DFT results

AlGa3P4 [P-43m], substitutional Mg on the Ga site, ordered phase of the alloy
functional: DFT-r2SCAN
net atomic charge of Mg from Bader analysis, defect charge state -1: 1.61 e

MgF2(110) surface, top Mg atom (originally bonded to 5 F) carrying 2 CF3COO (the surface has 2 F fewer), 1.58 nm² surface cell
functional: r2SCAN+rVV10
remark: a state may be metastable
Bader atomic charge of Mg: 1.80 e
combined Bader charge of the ligands: -1.78 e
Δz(Mg), outward positive: 0.70 Å
minimum bond length of the Mg atom to the surface: 2.06 Å
number of bonds anchoring the magnesium atom to the surface that remain: 5

Ge4S3Se [P-1], substitutional Mg on the Ge site, alloy with ordered site occupancy, 2i crystallographic site with 3 adjacent sulfur atoms, 2.44 Å away on average
functional: r2SCAN+rVV10
net atomic charge of Mg from Bader analysis, defect charge state 0: 1.67 e